a collision-limit estimate on ωB97M(2)//PBE0-D3(BJ) gives the gas-phase reaction ZrCl4(NCMe) → ZrCl4 + MeCN (NCMe: acetonitrile) (remark: not checked against measurements) a log10 of an upper bound on the high-pressure rate constant in s⁻¹ (200 °C) of 9.5, a log10 of an upper bound on the high-pressure rate constant in s⁻¹ (300 °C) of 10.8 and a log10 of an upper bound on the high-pressure rate constant in s⁻¹ (400 °C) of 11.7. a collision-limit estimate on ωB97M(2)//PBE0-D3(BJ) predicts that the gas-phase reaction Ga(acac)3 → Ga(acac)2 + acac (acac: acetylacetonato) (remark: not checked against measurements; the program warned about an electronic state) has a log10 of an upper bound on the high-pressure rate constant in s⁻¹ (200 °C) of -27.2, a log10 of an upper bound on the high-pressure rate constant in s⁻¹ (300 °C) of -18.7 and a log10 of an upper bound on the high-pressure rate constant in s⁻¹ (400 °C) of -12.8. a collision-limit estimate on ωB97M(2)//PBE0-D3(BJ) predicts that the gas-phase reaction MgCl(OH) → MgCl + OH (remark: not checked against measurements) has a log10 of an upper bound on the high-pressure rate constant in s⁻¹ (200 °C) of -31.6, a log10 of an upper bound on the high-pressure rate constant in s⁻¹ (300 °C) of -23.1 and a log10 of an upper bound on the high-pressure rate constant in s⁻¹ (400 °C) of -17.2. a collision-limit estimate on r²SCAN-D4//PBE0-D3(BJ) predicts that the gas-phase reaction AsMe2(NMe2) → AsMe2 + NMe2 (remark: not checked against measurements) has a log10 of an upper bound on the high-pressure rate constant in s⁻¹ (200 °C) of -4.0, a log10 of an upper bound on the high-pressure rate constant in s⁻¹ (300 °C) of 0.1 and a log10 of an upper bound on the high-pressure rate constant in s⁻¹ (400 °C) of 2.9. a collision-limit estimate on CCSD(T)//PBE0-D3(BJ) gives the gas-phase reaction GaCl2(NHMe) → GaCl2 + NHMe (remark: not checked against measurements) a log10 of an upper bound on the high-pressure rate constant in s⁻¹ (200 °C) of -19.0, a log10 of an upper bound on the high-pressure rate constant in s⁻¹ (300 °C) of -12.4 and a log10 of an upper bound on the high-pressure rate constant in s⁻¹ (400 °C) of -7.7. a collision-limit estimate on ωB97M-V//PBE0-D3(BJ) predicts that the gas-phase reaction Mo(CO)5(PH3) → Mo(CO)4(PH3) + CO (remark: not checked against measurements) has a log10 of an upper bound on the high-pressure rate constant in s⁻¹ (200 °C) of 0.0, a log10 of an upper bound on the high-pressure rate constant in s⁻¹ (300 °C) of 3.0 and a log10 of an upper bound on the high-pressure rate constant in s⁻¹ (400 °C) of 5.1. a collision-limit estimate on r²SCAN-D4//PBE0-D3(BJ) gives the gas-phase reaction Al(acnac)3 → Al(acnac)2 + acnac (acnac: 4-methylamino-3-penten-2-onato) (remark: not checked against measurements; the program warned about an electronic state) a log10 of an upper bound on the high-pressure rate constant in s⁻¹ (200 °C) of -17.4, a log10 of an upper bound on the high-pressure rate constant in s⁻¹ (300 °C) of -10.4 and a log10 of an upper bound on the high-pressure rate constant in s⁻¹ (400 °C) of -5.6. a collision-limit estimate on ωB97M(2)//PBE0-D3(BJ) gives the gas-phase reaction ScCl2Br → ScCl2 + Br (remark: not checked against measurements) a log10 of an upper bound on the high-pressure rate constant in s⁻¹ (200 °C) of -31.1, a log10 of an upper bound on the high-pressure rate constant in s⁻¹ (300 °C) of -22.8 and a log10 of an upper bound on the high-pressure rate constant in s⁻¹ (400 °C) of -17.0. a collision-limit estimate on r²SCAN-D4//PBE0-D3(BJ) gives the gas-phase reaction Y(acnac)3 → Y(acnac)2 + acnac (acnac: 4-methylamino-3-penten-2-onato) (remark: not checked against measurements; the functionals disagree widely) a log10 of an upper bound on the high-pressure rate constant in s⁻¹ (200 °C) of -27.5, a log10 of an upper bound on the high-pressure rate constant in s⁻¹ (300 °C) of -19.0 and a log10 of an upper bound on the high-pressure rate constant in s⁻¹ (400 °C) of -13.0. a collision-limit estimate on PBE0-D3(BJ) gives the gas-phase reaction GaCl2(SMe) → GaCl2 + SMe (remark: not checked against measurements) a log10 of an upper bound on the high-pressure rate constant in s⁻¹ (200 °C) of -15.7, a log10 of an upper bound on the high-pressure rate constant in s⁻¹ (300 °C) of -9.7 and a log10 of an upper bound on the high-pressure rate constant in s⁻¹ (400 °C) of -5.5. a collision-limit estimate on CCSD(T)//PBE0-D3(BJ) predicts that the gas-phase reaction Ta(O)Et3 → Ta(O)Et2 + Et (remark: not checked against measurements) has a log10 of an upper bound on the high-pressure rate constant in s⁻¹ (200 °C) of -15.0, a log10 of an upper bound on the high-pressure rate constant in s⁻¹ (300 °C) of -9.0 and a log10 of an upper bound on the high-pressure rate constant in s⁻¹ (400 °C) of -4.8. a collision-limit estimate on ωB97M(2)//PBE0-D3(BJ) gives the gas-phase reaction Ir(iPr-amd)(chd) → Ir(chd) + iPr-amd (chd: 1,3-cyclohexadiene, iPr-amd: N,N'-diisopropylacetamidinato) (remark: not checked against measurements) a log10 of an upper bound on the high-pressure rate constant in s⁻¹ (200 °C) of -36.0, a log10 of an upper bound on the high-pressure rate constant in s⁻¹ (300 °C) of -26.0 and a log10 of an upper bound on the high-pressure rate constant in s⁻¹ (400 °C) of -18.9. a collision-limit estimate on r²SCAN-D4//PBE0-D3(BJ) predicts that the gas-phase reaction IrCp(vtms)(CO) → IrCp(vtms) + CO (vtms: vinyltrimethylsilane) (remark: not checked against measurements) has a log10 of an upper bound on the high-pressure rate constant in s⁻¹ (200 °C) of -9.5, a log10 of an upper bound on the high-pressure rate constant in s⁻¹ (300 °C) of -4.8 and a log10 of an upper bound on the high-pressure rate constant in s⁻¹ (400 °C) of -1.4. a collision-limit estimate on PBE0-D3(BJ) gives the gas-phase reaction LaCp3(NH3) → LaCp3 + NH3 (remark: not checked against measurements) a log10 of an upper bound on the high-pressure rate constant in s⁻¹ (200 °C) of 8.8, a log10 of an upper bound on the high-pressure rate constant in s⁻¹ (300 °C) of 10.1 and a log10 of an upper bound on the high-pressure rate constant in s⁻¹ (400 °C) of 11.1. a collision-limit estimate on PBE0-D3(BJ) gives the gas-phase reaction BiMe2(SiMe3) → BiMe2 + SiMe3 (remark: not checked against measurements) a log10 of an upper bound on the high-pressure rate constant in s⁻¹ (200 °C) of -5.9, a log10 of an upper bound on the high-pressure rate constant in s⁻¹ (300 °C) of -1.6 and a log10 of an upper bound on the high-pressure rate constant in s⁻¹ (400 °C) of 1.4. a collision-limit estimate on CCSD(T)//PBE0-D3(BJ) predicts that the gas-phase reaction AlMe2F → AlMeF + Me (remark: not checked against measurements) has a log10 of an upper bound on the high-pressure rate constant in s⁻¹ (200 °C) of -20.6, a log10 of an upper bound on the high-pressure rate constant in s⁻¹ (300 °C) of -13.9 and a log10 of an upper bound on the high-pressure rate constant in s⁻¹ (400 °C) of -9.3. a collision-limit estimate on PBE0-D3(BJ) gives the gas-phase reaction Ru(PhEt)(cod) → Ru(cod) + PhEt (PhEt: ethylbenzene, cod: 1,5-cyclooctadiene) (remark: not checked against measurements) a log10 of an upper bound on the high-pressure rate constant in s⁻¹ (200 °C) of -6.6, a log10 of an upper bound on the high-pressure rate constant in s⁻¹ (300 °C) of -1.9 and a log10 of an upper bound on the high-pressure rate constant in s⁻¹ (400 °C) of 1.4. a collision-limit estimate on ωB97M(2)//PBE0-D3(BJ) gives the gas-phase reaction GaMe2(NH2) → GaMe2 + NH2 (remark: not checked against measurements) a log10 of an upper bound on the high-pressure rate constant in s⁻¹ (200 °C) of -25.7, a log10 of an upper bound on the high-pressure rate constant in s⁻¹ (300 °C) of -18.1 and a log10 of an upper bound on the high-pressure rate constant in s⁻¹ (400 °C) of -12.7. a collision-limit estimate on ωB97M-V//PBE0-D3(BJ) gives the gas-phase reaction SiH → Si + H (remark: not checked against measurements) a log10 of an upper bound on the high-pressure rate constant in s⁻¹ (200 °C) of -18.4, a log10 of an upper bound on the high-pressure rate constant in s⁻¹ (300 °C) of -12.6 and a log10 of an upper bound on the high-pressure rate constant in s⁻¹ (400 °C) of -8.4. a collision-limit estimate on PBE0-D3(BJ) predicts that the gas-phase reaction HfCl3(NiPr2) → HfCl3 + NiPr2 (remark: not checked against measurements) has a log10 of an upper bound on the high-pressure rate constant in s⁻¹ (200 °C) of -23.6, a log10 of an upper bound on the high-pressure rate constant in s⁻¹ (300 °C) of -16.0 and a log10 of an upper bound on the high-pressure rate constant in s⁻¹ (400 °C) of -10.7. a collision-limit estimate on PBE0-D3(BJ) gives the gas-phase reaction GaCl2(NHiPr) → GaCl2 + NHiPr (remark: not checked against measurements) a log10 of an upper bound on the high-pressure rate constant in s⁻¹ (200 °C) of -15.9, a log10 of an upper bound on the high-pressure rate constant in s⁻¹ (300 °C) of -9.6 and a log10 of an upper bound on the high-pressure rate constant in s⁻¹ (400 °C) of -5.2. a collision-limit estimate on r²SCAN-D4//PBE0-D3(BJ) predicts that the gas-phase reaction SiHEt3 → SiEt3 + H (remark: not checked against measurements) has a log10 of an upper bound on the high-pressure rate constant in s⁻¹ (200 °C) of -24.5, a log10 of an upper bound on the high-pressure rate constant in s⁻¹ (300 °C) of -17.3 and a log10 of an upper bound on the high-pressure rate constant in s⁻¹ (400 °C) of -12.2. a collision-limit estimate on r²SCAN-D4//PBE0-D3(BJ) gives the gas-phase reaction SiH3(OSiMe3) → SiH3 + OSiMe3 (remark: not checked against measurements) a log10 of an upper bound on the high-pressure rate constant in s⁻¹ (200 °C) of -36.9, a log10 of an upper bound on the high-pressure rate constant in s⁻¹ (300 °C) of -27.2 and a log10 of an upper bound on the high-pressure rate constant in s⁻¹ (400 °C) of -20.3. a collision-limit estimate on PBE0-D3(BJ) gives the gas-phase reaction BiBr2 → BiBr + Br (remark: not checked against measurements; spin-orbit coupling is treated only roughly) a log10 of an upper bound on the high-pressure rate constant in s⁻¹ (200 °C) of -8.8, a log10 of an upper bound on the high-pressure rate constant in s⁻¹ (300 °C) of -4.6 and a log10 of an upper bound on the high-pressure rate constant in s⁻¹ (400 °C) of -1.7. a collision-limit estimate on CCSD(T)//PBE0-D3(BJ) predicts that the gas-phase reaction TaF4(NHtBu) → TaF4 + NHtBu (remark: not checked against measurements) has a log10 of an upper bound on the high-pressure rate constant in s⁻¹ (200 °C) of -23.5, a log10 of an upper bound on the high-pressure rate constant in s⁻¹ (300 °C) of -15.8 and a log10 of an upper bound on the high-pressure rate constant in s⁻¹ (400 °C) of -10.5. a collision-limit estimate on CCSD(T)//PBE0-D3(BJ) gives the gas-phase reaction [SrH2]2 → 2 SrH2 (remark: not checked against measurements) a log10 of an upper bound on the high-pressure rate constant in s⁻¹ (200 °C) of -9.9, a log10 of an upper bound on the high-pressure rate constant in s⁻¹ (300 °C) of -5.1 and a log10 of an upper bound on the high-pressure rate constant in s⁻¹ (400 °C) of -1.8. a collision-limit estimate on CCSD(T)//PBE0-D3(BJ) predicts that the gas-phase reaction B(CH2SiMe3)Cl2 → BCl2 + CH2SiMe3 (remark: not checked against measurements) has a log10 of an upper bound on the high-pressure rate constant in s⁻¹ (200 °C) of -29.2, a log10 of an upper bound on the high-pressure rate constant in s⁻¹ (300 °C) of -20.5 and a log10 of an upper bound on the high-pressure rate constant in s⁻¹ (400 °C) of -14.4. a collision-limit estimate on PBE0-D3(BJ) predicts that the gas-phase reaction HfMeCl3 → HfMeCl2 + Cl (remark: not checked against measurements) has a log10 of an upper bound on the high-pressure rate constant in s⁻¹ (200 °C) of -39.3, a log10 of an upper bound on the high-pressure rate constant in s⁻¹ (300 °C) of -29.4 and a log10 of an upper bound on the high-pressure rate constant in s⁻¹ (400 °C) of -22.4. a collision-limit estimate on ωB97M(2)//PBE0-D3(BJ) predicts that the gas-phase reaction YCl3(NH2Me) → YCl3 + MeNH2 (remark: not checked against measurements) has a log10 of an upper bound on the high-pressure rate constant in s⁻¹ (200 °C) of 0.3, a log10 of an upper bound on the high-pressure rate constant in s⁻¹ (300 °C) of 3.4 and a log10 of an upper bound on the high-pressure rate constant in s⁻¹ (400 °C) of 5.5. a collision-limit estimate on PBE0-D3(BJ) predicts that the gas-phase reaction RhCp(cod) → Rh(cod) + Cp (cod: 1,5-cyclooctadiene) (remark: not checked against measurements) has a log10 of an upper bound on the high-pressure rate constant in s⁻¹ (200 °C) of -21.5, a log10 of an upper bound on the high-pressure rate constant in s⁻¹ (300 °C) of -14.2 and a log10 of an upper bound on the high-pressure rate constant in s⁻¹ (400 °C) of -9.0. a collision-limit estimate on ωB97M(2)//PBE0-D3(BJ) predicts that the gas-phase reaction SeH(NH2) → SeH + NH2 (remark: not checked against measurements) has a log10 of an upper bound on the high-pressure rate constant in s⁻¹ (200 °C) of -9.3, a log10 of an upper bound on the high-pressure rate constant in s⁻¹ (300 °C) of -4.6 and a log10 of an upper bound on the high-pressure rate constant in s⁻¹ (400 °C) of -1.4. a collision-limit estimate on CCSD(T)//PBE0-D3(BJ) predicts that the gas-phase reaction SiF3Cl → SiF3 + Cl (remark: not checked against measurements) has a log10 of an upper bound on the high-pressure rate constant in s⁻¹ (200 °C) of -36.7, a log10 of an upper bound on the high-pressure rate constant in s⁻¹ (300 °C) of -27.3 and a log10 of an upper bound on the high-pressure rate constant in s⁻¹ (400 °C) of -20.7.